DFT results

tetragonal In3Hg2Ag3Te8 in No. 81 was studied in r2SCAN+rVV10, where its calculated minimum direct energy gap equals 0.25 eV. Sn2(BF4)F3 in Pnma was studied in an optimally tuned hybrid (PBE-based, with a spin-orbit correction), where its excess of the minimum direct energy gap over E_g as predicted by the optimally tuned hybrid equals 0.01 eV. Within RPBE, the (100) surface of TlAg2GaTe4 in I-4 (remark: relaxed again to a volume 14% larger than its try's) is found to have a H adsorption energy (RPBE) of 0.57 eV. Within the study of a defect (r2SCAN, along one configuration coordinate), silicon-site bismuth in X2-Y2SiO5 is found to have a full width at half height of the defect luminescence band at 300 K of 0.70 eV and a Huang–Rhys parameter S of the defect center of 20.2. Within hybrid DFT (HSE06), rock-salt LaP in Fm-3m is found to have a calculated electronic band gap of 0.1 eV. a beta-Ti4Bi2O11(110) slab was studied in DFT (r2SCAN), where its E_vac − E_VBM equals 6.4 eV. a tetragonal Zn2GeTe4(100) slab in No. 121 was studied in r2SCAN+rVV10, where its surface energy γ equals 0.5 J/m2. Within RPA, on RPBE's structures, a rocksalt ZrN(100) slab (sites: 1) is found to have a RPA adsorption energy of F of -2.15 eV. Dy5Se7 in C2/m was studied in r2SCAN+rVV10, where its cell volume per atom equals 25 Å³ per atom. Within r2SCANh, Be16Ge8Si8SbP31 in P1 is found to have a formation energy from the elements of -0.4 eV per atom. Within r2SCAN+rVV10, tetragonal BiLa4Te3 in No. 139 is found to have a calculated electronic band gap of 0.0 eV. Within r2SCAN, against HSE06's band edges, interstitial nickel in tetragonal CeNBr in No. 129 (remark: relaxed again to a c axis 13% longer than its try's) is found to have an E_C − E_D of 0.36 eV and an ionization energy of the deepest defect level, measured from the nearer band edge of 1.02 eV. Within HSEsol, triclinic Hg3Mg8PbSe12 in No. 1 is found to have a bandgap calculated with spin–orbit coupling (SOC) of 1.49 eV, a ρ_calc of 4.94 g/cc and a decomposition energy ΔE_d (compound minus competing phases) of 60 meV/atom. Eu2TiO4 in I4/mmm was studied in DFT (r2SCAN), where its bulk modulus equals 153 GPa. Ni2Bi3 in R-3c was studied in DFT (r2SCAN) (remark: with spin-orbit coupling), where its decomposition energy ΔE_d (compound minus competing phases) equals 86 meV/atom. The (01-12) surface of CaGe(BO3)2 in R-3 was studied in DFT (r2SCAN), where its surface energy γ equals 1.1 J/m2. Within DFT (r2SCAN), monoclinic TaHoCa2O6 in No. 14 is found to have an energy of the self-trapped hole level above the valence band maximum of 2.08 eV and a self-trapping energy E_ST of a hole of 0.777 eV. Within r2SCAN+U, tetragonal Ru2Ba3O7 in No. 139 is found to have a bulk modulus of 126 GPa. an orthorhombic NiNd2BaO5(013) slab in No. 71 was studied in r2SCAN+U, where its surface energy γ equals 1.0 J/m2. Pd5B in C2/m was studied in DFT (r2SCAN), where its calculated electronic band gap equals 0.0 eV. triclinic Cr6O11 in No. 2 was studied in r2SCAN+U, where its net magnetization equals 0.8 Bohr magnetons per atom. Within DFT (r2SCAN), cubic NbBaO3 is found to have a ρ_calc of 6.70 g/cc, an atomisation energy per atom of 6.51 eV per atom and a D(E_F) of 0.249 per eV per atom. Within DFT (r2SCAN), a tetragonal AlSr3O4F(101) slab in No. 140 is found to have a surface energy γ of 0.9 J/m2. Within r2SCAN+U, rhombohedral CrFe3Zn2O8 in No. 166 is found to have a net magnetization of 0.9 Bohr magnetons per atom.